First-principles data

## zinc-blende GaAs (space group F-43m), S on As's site next to Se on As's site
r2SCAN results
remark: the host may rearrange around S_As–Se_As(0)
metastable (+/0) level relative to the valence band maximum: 0.52 eV

## Mn3Pd7 (space group C2/m, #12), (001) facet, outermost layer a half layer of Mn, subsurface Pd and Pd
r2SCAN results
mean tensile surface stress (τ_11 + τ_22)/2: 1.0 N/m

## W2NiB2 (space group Immm, #71), (011) facet, outermost layer Ni, subsurface WB and, on the other side, outermost layer WB, subsurface WB
r2SCAN results
average surface energy: 3.75 J/m^2
directionally averaged mean tensile surface stress f: 4.0 N/m

## Zn2MnTa2O8 (space group C2/c, #15), (110) facet, outermost layer Zn (out of ZnO), subsurface O, O (out of ZnO) and Mn, from the bulk band edges
r2SCAN+U results
ionisation energy: 5.70 eV

## Ge4Te3Se (space group R3m), Se vacancy
DD-RSH-CAM results
(2+/0) level relative to the valence band maximum: 0.08 eV
(2+/0) level's depth below the conduction band minimum: 0.27 eV

## calcite-type ScBO3 (space group R-3c), interstitial H, in the growth that favours it most
r2SCAN with HSE06 band edges results
formation energy at the VBM for charge state +1: -1.89 eV
formation energy at the VBM for charge state -1: 6.62 eV

## Ca2Ni3 (space group Cmce, #64), (010) facet, outermost layer Ca, subsurface Ni
r2SCAN results
change in distance of the outermost Ca atoms from the slab midplane on relaxation: 0.02 Å

## ordered Hf0.5Zr0.5O2 (space group Pc, #7), H_i-V_Hf, alloy with ordered site occupancy
HSE06 results
remark: the host may rearrange around v_Hf–H_i(+1); v_Hf(0) can rearrange into a lower defect; the host may rearrange around v_Hf(0); v_Hf can rearrange into a lower defect
binding energy E_b ((V_Hf–H_i)^{•} from V_Hf^{×} + H_i^{•}, positive means attraction): 1.28 eV

## Zr0.75Sc0.25B12 (space group Fm-3m, #225), random solid solution
r2SCAN results
avg. NN spacing (Zr–B): 2.75 Å
avg. NN spacing (Sc–B): 2.75 Å

## α-aluminium trifluoride, Ti_Al
HSE06 results
emission bandwidth at 300 K for electron capture by a center of charge +1: 0.92 eV

## Y2B5 (space group P21/c, #14), (111) facet, outermost layer 2 B, subsurface 3 Y
r2SCAN results
change in distance of the outermost B atoms from the slab midplane on relaxation: -0.14 Å

## cubic boron monoarsenide, H_i
r2SCAN with HSE06 band edges results
(+/0) level relative to the valence band maximum: 0.63 eV
(+/0) level's depth below the conduction band minimum: 1.21 eV
(0/-) level relative to the valence band maximum: 1.08 eV
(0/-) level's depth below the conduction band minimum: 0.75 eV